Simulation summary

[r2SCAN (VASP)] cubic Si [Fd-3m, #227], As_Si at the (111) extrinsic stacking fault, net charge +1 e: Bader charge of As (on the site nearest the fault plane) = -1.1 e, shortest As-Si distance (on the site nearest the fault plane) = 2.415 Å, displacement of As off its site (on the site nearest the fault plane) = 0.01 Å, Bader charge of As (far from the fault) = -1.1 e, shortest As-Si distance (far from the fault) = 2.423 Å, displacement of As off its site (far from the fault) = 0.00 Å
[r2SCAN on r2SCAN+rVV10 geometries] bare Rh(111), As atom (bonded to 3 H, and to Rh of the surface) of intact adsorbed AsH3, coverage 1.01 per nm² (remark: at best metastable, as a reacted form is lower): Bader charge of As (ground state) = 0.88 e, Bader charge of As (with the core hole, counting its charge) = 0.52 e, adsorbate's gain of Bader electrons with the core hole (which overstates the charge transfer) = 0.76
[r²SCAN] cubic Pt [Fm-3m, #225], As_Pt at the (111) intrinsic stacking fault: Bader charge of As (on the site nearest the fault plane) = 0.51 e, distance from As to its nearest atom (on the site nearest the fault plane) = 2.596 Å, Bader charge of As (far from the fault) = 0.51 e, distance from As to its nearest atom (far from the fault) = 2.634 Å, relaxation volume (far from the fault) = 1.2 Å³
[r²SCAN] GaAs, Sb substitutional on Ga (SbGa), net charge +2 e: Bader charge of As (mean over 4 atoms 2.6 Å from the defect's centre) = -0.54 e, Bader charge of Ga (mean over 12 atoms 4.1 Å from the defect's centre) = 0.66 e